wurtzite aluminum nitride, Ir_Al defect, net spin moment: 3 μB for charge -1, 2 μB for charge -2 | HSE (remark: the carrier changes its orbital on the way; from an extrapolated curve; such barriers missed their lab check, and real ones can be far lower) | classical electron-capture energy barrier from the crossing of the configuration-coordinate curves, initial charge -1 0.02 eV
a-SiO2 terminated by OH at an areal density of 4.1 nm⁻², band of the Si-O stretch of OH bonded to Si (mixed with the bend of OH bonded to Si; motion of the slab's own bonds; the highest in wavenumber of 3 such; one mode per cell) at the reacting site after the step O-H* + SiMe3Cl → O-SiMe3* + HCl, lateral cell size 1.5 nm² | rev-vdW-DF2 (remark: not checked against measurements; one small patch, and a learned potential made the glass; the product may have lower forms) | infrared intensity per cell for polarization perpendicular to the surface 0.8 km/mol
LaF3(0001) slab, ligand transfer F* + HBr → Br* + HF, which hands Br to a top La atom (originally bonded to 9 F), lateral cell area of 1.33 nm² | r2SCAN+rVV10 (remark: not checked against measurements) | energy of the most stable bound state found, relative to the separated reactants -1.11 eV | ΔE (most strongly bound state found → separated products) 0.88 eV
baddeleyite-type hafnia, nearest-neighbor Cu_i–La_Hf pair, charge state +2 | r²SCAN (remark: such values missed their lab check) | initial-state O 1s core-level shift ΔEB with respect to the perfect crystal for the atom at 0.9 Å from the defect centre 1.62 eV | initial-state O 1s core-level shift ΔEB with respect to the perfect crystal for the atom at 2.1 Å from the defect centre 1.85 eV | initial-state EB(defective) − EB(pristine) for O 1s, averaged over 2 atoms 2.3 Å from the defect center 0.23 eV | initial-state O 1s core-level shift ΔEB with respect to the perfect crystal for the atom at 2.6 Å from the defect centre 0.18 eV | initial-state ΔEB(O 1s), defective minus perfect crystal, for a single atom 3.1 Å from the defect centre (lower signed value of 2 site types there) 0.42 eV | initial-state chemical shift of the oxygen 1s binding energy, referenced to the perfect lattice, for the atom with the higher value of 2 distinct kinds lying 3.1 Å from the centre of the defect 1.88 eV
entrance-channel complex of the gas-phase MoI4 + SiCl4 → MoClI3 + SiCl3I exchange reaction, triplet state | ωB97X-D3(BJ) | S − S(separated reactants) at 298 K and 1 bar -132.0 J/(mol K) | sum of Hirshfeld charges on the atoms of the first reactant -0.01 e | integrated spin density on the atoms of reactant 1 2.00
one Sr atom on free-standing graphene with a six-atom hole (one ring) whose 6 rim atoms each carry one F | RPBE on r2SCAN+rVV10 geometries (remark: the same calculation in r2SCAN+rVV10 missed its lab check; a lower state that displaces an atom of the sheet isn't counted) | E_ads at the most favorable site, referenced to the isolated atom, positive for binding 0.54 eV | energy of the most strongly bound site measured from the adatom state on the pristine sheet -0.18 eV
a single Pt adatom at an A step (with a square microfacet) of Pd(111) | transition-state theory on PBEsol (remark: the same calculation in r2SCAN+rVV10 missed its lab check on barriers; the adatom is metastable, as it's lower once it enters or rearranges the surface) | on-terrace surface-diffusion hopping rate per path at 25 °C 4.4e+09 s⁻¹ | on-terrace surface-diffusion hopping rate per path at 100 °C 1.5e+10 s⁻¹ | on-terrace surface-diffusion hopping rate per path at 250 °C 5.8e+10 s⁻¹
interstitially incorporated H in amorphous In–Ga–Sn–Zn–O (atomic ratio In:Ga:Sn:Zn = 2:1:1:2) | DD-PBE0 (remark: a learned potential made the glass; not checked against measurements; in r2SCAN it would probably ionise first at some sites) | std. dev. of the lowest single-hop energy barrier over sites, H migration among metal sites, charge state -1 0.27 eV